First-principles data

At the PBEsol level, Mg1 Mo1 O6 Te1 (space group P312) (fixed MgMnTeO6 cell) shows a softest optical mode frequency at q = 0 (negative if unstable) of -40.33 cm^-1.
At the PBEsol level, Co1 Cr2 (space group Fd-3m) shows a DOS near EF (about ±0.2 eV) of 1.079 states/eV per atom.